{"formula": "Gd3YV4O16", "sg": "C222", "xc": "r2SCAN+U", "calculated density [g/cm3]": 5.17, "E_hull (compound itself excluded from the hull) [meV/atom]": 1}
{"formula": "cubic magnesium hexafluorozirconate", "xc": "DFT-r2SCAN", "calculated density [g/cm3]": 3.00, "E_hull (compound itself excluded from the hull) [meV/atom]": -2, "atomization energy per atom [eV per atom]": 5.55}
{"formula": "SmAuGe", "sg": "P63mc", "xc": "DFT-r2SCAN", "calculated density [g/cm3]": 10.61, "E_hull (compound itself excluded from the hull) [meV/atom]": -106, "density of states at the Fermi level [per eV per atom]": 0.21}
{"formula": "TiPt7", "sg": "Fm-3m", "xc": "DFT-r2SCAN", "calculated density [g/cm3]": 19.29, "E_hull (compound itself excluded from the hull) [meV/atom]": 96, "atomization energy per atom [eV per atom]": 5.99, "density of states at the Fermi level [per eV per atom]": 1.18}
{"formula": "Sr16Y8Ta7SbO48", "sg": "I4/m", "xc": "DFT-r2SCAN", "calculated density [g/cm3]": 6.27, "E_hull (compound itself excluded from the hull) [meV/atom]": 15, "atomization energy per atom [eV per atom]": 6.57}
{"formula": "Sr4Ni", "sg": "Cmcm", "case": "treated as non-magnetic", "xc": "r2SCAN+rVV10", "calculated density [g/cm3]": 3.15, "atomization energy per atom [eV per atom]": 2.49, "density of states at the Fermi level [per eV per atom]": 0.954}
{"formula": "Zr2Co3Si5", "sg": "Ibam", "xc": "DFT-r2SCAN", "calculated density [g/cm3]": 6.11, "E_hull (compound itself excluded from the hull) [meV/atom]": -12, "atomization energy per atom [eV per atom]": 5.59, "density of states at the Fermi level [per eV per atom]": 0.27}
{"formula": "PdAg2Sn4", "sg": "C2/m", "xc": "r2SCAN+rVV10", "calculated density [g/cm3]": 8.33, "E_hull (compound itself excluded from the hull) [meV/atom]": 93, "atomization energy per atom [eV per atom]": 3.59, "density of states at the Fermi level [per eV per atom]": 0.35}
{"formula": "L11 silver antimony telluride", "xc": "DFT-r2SCAN", "calculated density [g/cm3]": 7.09, "E_hull (compound itself excluded from the hull) [meV/atom]": 20, "atomization energy per atom [eV per atom]": 2.59, "density of states at the Fermi level [per eV per atom]": 0.22, "experiment": "AgSbTe2 (Fm-3m): density 7.12 g/cm³ (composition may be Ag19Sb29Te52)"}
{"formula": "Sc9In3N2", "sg": "P-3m1", "xc": "r2SCAN+rVV10", "calculated density [g/cm3]": 4.81, "E_hull (compound itself excluded from the hull) [meV/atom]": 30, "atomization energy per atom [eV per atom]": 4.98, "density of states at the Fermi level [per eV per atom]": 0.66}
{"formula": "Sc5Co2", "sg": "C2/c", "xc": "DFT-r2SCAN", "calculated density [g/cm3]": 4.14, "E_hull (compound itself excluded from the hull) [meV/atom]": 38, "atomization energy per atom [eV per atom]": 4.36, "density of states at the Fermi level [per eV per atom]": 1.12}
{"formula": "Sr2Pd3Sb3", "sg": "Immm", "xc": "r2SCAN+rVV10", "calculated density [g/cm3]": 7.25, "E_hull (compound itself excluded from the hull) [meV/atom]": 7, "atomization energy per atom [eV per atom]": 4.09, "density of states at the Fermi level [per eV per atom]": 0.28}